Simulation summary

## the reaction 3 Al(CH3CH(CH2)CH3)3(g) + Cu(P(CH3)3)(acac)(g) → CuAl2(s) + Al(CH3CH(CH2)CH3)2(acac)(g) + 7 CH3C(CH2)CH3(g) + P(CH3)3(g) + 7/2 H2(g), acac: acetylacetonate
ωB97M(2) with measured sublimation enthalpies and rev-vdW-DF2's formation energy of the solid results
remark: the same calculation in ωB97M-V missed its lab check
reaction enthalpy at 298 K: 2.26 eV

## monoclinic (P21/c) Hf0.5Zr0.5O2 with Sr on 3.12% of the cation sites and compensating vacancies on 1.56% of the O sites, clamped to the polar phase's (001) plane at +1% biaxial strain, in its own lowest orientation, one quasi-random Zr16Hf15SrO63 cell
DFT (LDA) results
remark: not checked against measurements
shortest pseudocubic lattice parameter: 5.053 Å
intermediate pseudocubic lattice parameter: 5.197 Å
largest pseudocubic lattice parameter: 5.259 Å

## the bcc W(110) / 7 atomic planes of N-terminated rock-salt TiN(111) / fcc Cu(111) junction, listed from the bottom up, matched at 10:9:12 surface cells, strained by up to 2.2%, each crystal's close-packed rows turned from the last one's by 0° then 29°
DFT (r2SCAN) results
remark: an idealized interface
TiN/upper Cu interfacial interlayer spacing: 1.77 Å
shortest interfacial N-Cu distance, TiN to top Cu: 1.94 Å
shortest interfacial Ti-Cu distance, TiN to top Cu: 2.79 Å

## AlH3(N(CH3)3) adsorbed on Al/Ni-terminated NiAl(110) precovered with 3.7 (Cp) per nm², A = 1.64 nm²
rev-vdW-DF2 results
remark: this method missed its lab check on clean surfaces
ΔE_ads (negative for stable adsorption): -0.95 eV